DFT results

Crystal  Case  Method  Remark  Smallest-magnitude principal value of the ⁴³Ca hyperfine tensor [MHz]  Principal ⁴³Ca hyperfine coupling of middle magnitude [MHz]  Principal ⁴³Ca hyperfine coupling largest in magnitude [MHz]
m-ZrO2  Ca substituting for Zr adjacent to a vacancy on the O sublattice (Ca(Zr)–V(O)), charge -1, spin 1/2, on the O site with 3 Zr at a mean 2.09 Å, about C1 symmetry, nucleus: Ca with 6 O at 2.19 to 2.36 Å, part of the defect, 4.06 Å from the atom with the most spin  DFT-HSE06  the isotropic part lacks core polarization  -13.7  -14.0  -19.3